First-principles data

- Mo2AgLaO8 (P-3m1, No. 164): r2SCAN meta-GGA nearest neighbours (Mo–O) 1.71 Å, nearest neighbours (La–O) 2.40 Å, nearest neighbours (Ag–O) 2.55 Å
- NiRaO2 (Cmcm, No. 63): r²SCAN+U electron density of states mass 5.9 m_e, effective density of conduction states at 300 K 3.6e+20 per cm³, distance to the next conduction band 0.00 eV, hole mass 1.8 m_e, hole density of states mass 3.0 m_e, effective density of valence states at 300 K 1.3e+20 per cm³
- SnPbCa2Cl8 (P2/m, No. 10): r²SCAN+rVV10 volume 29.1 Å³/atom
- GaCuTiSi (P4/nmm, No. 129): r2SCAN meta-GGA field gradient Vzz (Ti) 0.13 ×10²¹ V/m², field gradient's asymmetry (Ti) 0.00, quadrupole coupling size (Ti) 0.749 MHz, highest NQR line (Ti) 0.161 MHz, field gradient Vzz (Cu) -0.11 ×10²¹ V/m², field gradient's asymmetry (Cu) 0.00